First-principles data

formula, symmetry, case, method, remark, result
HfN, Fm-3m, "one excess In atom, having taken the site of one N, which it pushed off", DFT (r2SCAN), -, net Bader charge of indium -0.82 e; local magnetic moment on In 0 Bohr magnetons; relaxation volume 31.5 Å^3; shortest indium-nitrogen distance 2.02 Å; shortest indium-hafnium distance 2.48 Å
HfB₂, P6/mmm, "one F atom captured by the B monovacancy, F next to 3 Hf and 4 B", PBEsol on rescaled r2SCAN geometries, not checked against measurements, "vacancy trapping energy of interstitial fluorine neglecting zero-point energy (positive when trapping is favorable) 3.25 eV; zero-point-corrected vacancy binding energy E_bind of interstitial F (ZPE from r2SCAN, positive when binding is favorable) 3.25 eV"
α-cristobalite SiO₂(101) surface with 4.9 single silanol groups/nm², -, "reaction O-SiH2(NEt2)* + NH3 → O-SiH(NH2)(NEt2)* + H2 (co-reactant's ligand exchange; following O-H* + SiH2(NEt2)2 → O-SiH2(NEt2)* + HNEt2; the grafted Si is bonded to one O of the surface), 1.63 nm² cell", r2SCAN+rVV10, -, "ΔZPE‡ relative to the adsorbed pre-reaction complex -0.09 eV; ΔE_ZPE of the TS, referenced to infinitely separated reactants 0.02 eV; change in zero-point energy upon adsorption, before any reaction 0.10 eV; ΔE_ZPE of reaction, separated products minus separated reactants -0.14 eV"
clean wz-ZnO(10-10) surface, -, "O atom (in C3H7O; bonded to C, and to 2 Zn of the surface) of the adsorbed product of the step Ti(OiPr)4 → Ti(OiPr)3* + OiPr*, coverage 0.75 per nm²", r2SCAN ΔSCF on r2SCAN+rVV10 geometries, not checked against measurements; the product may have lower forms, "O 1s CLS relative to the O bonded to C and Ti in gas-phase titanium(IV) isopropoxide, Ti(OiPr)4 -0.62 eV; initial-state part of the O 1s shift (relative to O bonded to C and Ti in gaseous Ti(OiPr)4) 0.43 eV; final-state (screening) part of the O 1s shift (relative to O bonded to C and Ti in gaseous Ti(OiPr)4) -1.05 eV"
non-crystalline In-Ga oxide of metal composition In:Ga = 1:5, -, "Ga atom (bonded to 4 O; 2.96 Å from the defect) at an O vacancy holding one H (charge -1; as H on metal; the missing O was bonded to 1 In and 2 Ga; nearest metals Ga at 1.7 Å, In at 1.9 Å, Ga at 2.1 Å, Ga at 3.1 Å and Ga at 3.6 Å)", HSE06 on r2SCAN geometries, "such values missed their lab check; a learned potential made the glass; metals trap two of the electrons, and in HSE06 such forms are almost never as stable as charge +1; the sign means little, as η is near 1", NQCC C_Q for Ga-71 15.8 MHz
one H₂ molecule on free-standing monolayer 1H-MoS₂ with a hole of one ring (three Mo and three S columns), -, in its physisorption well, r2SCAN+rVV10, the molecule can also react with the sheet, vertical distance from the center of mass (COM) to the sheet's midplane 3.15 Å; centre-of-mass distance from the centre of the defect measured parallel to the sheet 0.02 Å; acute inclination of the molecular axis to the sheet normal 14 degrees; Bader charge of the molecule -0.01 e; shortest H(molecule)–S(sheet) distance 3.60 Å; intramolecular H-H bond length 0.743 Å
non-crystalline In-Zn oxide of metal composition In:Zn = 1:5, -, "O atom (bonded to 4 Zn; 3.50 Å from the defect) at an O vacancy (charge 0; the missing O was bonded to 4 Zn; nearest metals Zn at 1.7 Å, Zn at 1.7 Å, Zn at 1.8 Å, Zn at 2.4 Å and Zn at 3.2 Å)", DFT (r2SCAN), not checked against measurements; a learned potential made the glass; with the core hole its sign may differ, initial-state O 1s binding energy relative to the average for oxygen in the defect-free film -0.16 eV; initial-state O 1s core-level shift (CLS) from the same atom's binding energy in the pristine structure -0.16 eV
"hydroxylated monoclinic HfO₂(-111) surface (2.3 terminal OH/nm², 2.3 bridging OH/nm²)", -, "I atom (bonded to Ti) of intact adsorbed TiI4, coverage 0.76 per nm²", HSE06 ΔSCF on r2SCAN+rVV10 geometries, "its lab check passed, but had no case like this; a bond of the surface opens", binding energy E_b of the iodine 3d5/2 level with respect to the vacuum level of the surface without adsorbates (calibrated to one measured line) 624.65 eV
Ti(N(CH₃)₂)3(SiHCl₂) + HN(CH₃)₂ product channel of the gas-phase Ti(N(CH₃)₂)4 + SiH₂Cl₂ reaction, -, -, transition-state theory with Eckart tunneling on ωB97M-V//ωB97X-D3(BJ), "not checked against measurements; part of the path wasn't followed, so the barrier may be higher", "log₁₀ reaction probability per collision (100 °C, high-pressure limit) -16.1; log₁₀ reaction probability per collision (200 °C, high-pressure limit) -14.1; log₁₀ reaction probability per collision (300 °C, high-pressure limit) -12.7; log₁₀ reaction probability per collision (400 °C, high-pressure limit) -11.7"
Cu, Fm-3m, "solute Pd on the (111) surface, unreconstructed, with the A step (close-packed, with a square microfacet), on the vicinal (557) surface with terraces 12.4 Å wide, one Pd per 7.6 Å of step, with Pd in place of a step-edge Cu atom", DFT (PBEsol), -, height relative to the unrelaxed step edge -0.02 Å; lateral offset from the unrelaxed step edge toward the lower terrace -0.02 Å; shortest palladium-copper distance 2.54 Å
"Al₀.₆₇Sc₀.₃₃N:Zn,Ti (2.08 and 2.08 cat%, respectively), layered hexagonal structure with the layers fixed flat", -, "stress-free, one quasi-random Al30Sc16TiZnN48 cell", HSE06 on r2SCAN+rVV10 geometries, not checked against measurements, E − E_wz 62.5 meV per formula unit
Zr-site Fe in free-standing 1T-ZrS₂ single layer, -, -, hybrid DFT (HSE06), -, equilibrium charge state at midgap -1 e; most positive stable charge state 1 e; lower limit of the stable charge-state range -2 e
cassiterite (SnO₂), -, "Ni_Sn center, charge -2, spin 1, about D2h symmetry, nucleus: Sn with 6 O at 1.99 to 2.09 Å, 3.67 Å from the atom with the most spin, mean of 4 alike", r2SCAN on HSE06 geometries, -, ∫(ρ↑ − ρ↓) dV over the atom's Voronoi cell 0.002 electrons
gaseous Cr(CO)5(PF3), -, name: pentacarbonyl(trifluorophosphine)chromium, PBE0-D3(BJ)//ωB97X-D3(BJ), not checked against measurements, adiabatic electron affinity (AEA) 0.71 eV; VDE of the anion 3.40 eV
surface reaction SiH₄_ad → SiH₃_ad + H_ad on Si-terminated MoSi₂(112) (tetragonal phase) in the presence of 4.8 coadsorbed Cl per nm², -, 1.24 nm² cell, harmonic transition-state theory on r2SCAN+rVV10//rev-vdW-DF2, the same calculation in rev-vdW-DF2 missed its lab check on clean surfaces' barriers; the saddle has no imaginary mode on a rigid slab, log10 k_fwd (s⁻¹) at 200 °C 9.9; log10 k_fwd (s⁻¹) at 300 °C 10.0; log10 k_fwd (s⁻¹) at 400 °C 10.1
α-Al2O3, R-3c, "Mg on Al's site next to Zr on Al's site, charge +1, spin 1/2, about C1 symmetry", PBEsol on HSE06 geometries, -, net spin magnetization summed over all Al sites -0.01 electrons; net spin magnetization summed over all Mg sites 0.00 electrons; net spin magnetization summed over all O sites 1.00 electrons; net spin magnetization summed over all Zr sites 0.00 electrons
H/1T-PtSe₂ monolayer (single adatom), -, -, r2SCAN+rVV10, this method missed its lab check on barriers, lowest hopping diffusion barrier 0.549 eV
a single Sn adatom on W(211), -, -, r2SCAN+rVV10, this method missed its lab check on barriers; the program warned about an electronic state; the slab's magnetism may be an artefact, "lowest hopping diffusion barrier 0.384 eV; activation energy for surface diffusion by hopping, second-lowest-barrier direction 1.590 eV"
step NiCl₂* + Al* → AlCl* + NiCl* on NiAl(100) with Al termination, -, -, optB88-vdW//rev-vdW-DF2, this method puts whole depositions too far uphill, "reaction energy relative to isolated adsorbed species, without coadsorbate interactions 0.12 eV"
"Si_2Ge≡Ge• dangling bond with added F, near the SiO₂/relaxed Si₀.₇₅Ge₀.₂₅(001) interface", -, 0.9 Å into the Si0.75Ge0.25 from interface 1, hybrid DFT (HSE06), one site in one model; the passivant doesn't stay bonded at the defect; the defect moves or rebonds away from this site, "spin-only total magnetic moment of the supercell, charge state -2 0.00 Bohr magnetons; length of the shortest bond formed by the F atom, with Si, charge state -2 1.651 Å; IAO partial charge on F (charge state -2) -0.57 e"
Si₀.₅Ge₀.₅(100)(2×1) with two H per dimer (one on each atom), -, "etch step (*Ge)2(*SiH)Ge• + Cl2(g) → (*Ge)2(*SiH)GeCl + Cl(g) (the dangling bond taking Cl from Cl2), 1.22 nm² cell", HSE06-D3(BJ)//r2SCAN+rVV10, not checked against measurements; one random arrangement of the alloy; other bonds change too; without the halogen atom's spin-orbit coupling, reaction energy from separated reactants to separated products -1.20 eV; final-state energy relative to the separated reactants (products still adsorbed) -2.80 eV
ordered Mg₀.₂₅Zn₀.₇₅Se, P-43m, "Siᵢ center, an ordered alloy, in the growth that favours it most, with chemical potentials relative to the elements of 0 eV for Si", r2SCAN with HSE06 band edges, a lower state may be missing; not checked against measurements, formation energy E_f of the defect with charge +2 for a Fermi level at the top of the valence band 0.86 eV; formation energy E_f of the defect with charge +1 for a Fermi level at the top of the valence band 2.23 eV; formation energy E_f of the defect with charge 0 for a Fermi level at the top of the valence band 3.85 eV; formation energy E_f of the defect with charge -1 for a Fermi level at the top of the valence band 6.46 eV; formation energy E_f of the defect with charge -2 for a Fermi level at the top of the valence band 9.34 eV; defect formation energy E^f for a mid-gap Fermi level 3.50 eV
acetic acid adsorbed on bare TiC(100), -, "coverage 0.82 per nm², intact", r2SCAN+rVV10, -, "shortest interfacial O-Ti bond, adsorbate O to substrate Ti 2.18 Å; maximum change in O–H bond length upon adsorption 0.062 Å; maximum change in C–O bond length upon adsorption -0.047 Å; maximum change in C–H bond length upon adsorption -0.005 Å"
glassy Ga₂O₃, -, "O atom (bonded to 3 Ga; 2.43 Å from the defect) at an O vacancy with one H 2.1 Å away (charge -1; as H on metal; the missing O was bonded to 3 Ga; the metals nearest to the vacant site are Ga at 1.4 Å, Ga at 1.6 Å, Ga at 2.2 Å, Ga at 3.2 Å and Ga at 3.6 Å)", DFT (r2SCAN), "not checked against measurements; a learned potential made the glass; metals trap two of the electrons; without the cell's charged background, about 0.2 eV higher per unit of positive charge; with the core hole its sign may differ", initial-state O 1s binding energy relative to the average for oxygen in the defect-free film 0.07 eV; initial-state O 1s core-level shift (CLS) from the same atom's binding energy in the pristine structure -0.58 eV